vacant C site near the SiO₂/4H-SiC interface, SiO₂ on both polar faces, 3.8 Å into the 4H-SiC from interface 1, the Si face, (0001), of 4H-SiC against SiO2, at a site bonded to 4 Si
functional: r2SCAN
remark: one site in one model; the same calculation in HSE06 missed its lab check
position of the +2/+1 charge transition level relative to the valence-band maximum of 4H-SiC: 0.97 eV
position of the +1/0 charge transition level relative to the valence-band maximum of 4H-SiC: 1.32 eV
position of the 0/-1 charge transition level relative to the valence-band maximum of 4H-SiC: 2.09 eV
position of the -1/-2 charge transition level relative to the valence-band maximum of 4H-SiC: 2.21 eV